DFT results

When Bi3S4Cl [P2_1/m] is calculated with r²SCAN, the atomic volume is 33.0 A^3/atom.